According to PBEsol, Fe₂AlGa₃ in No. 5 (remark: doubtful) has a mean atomic volume of 12.7 A^3/atom.
According to HSE06, TiGeSi in No. 44 has a mean atomic volume of 14.8 A^3/atom.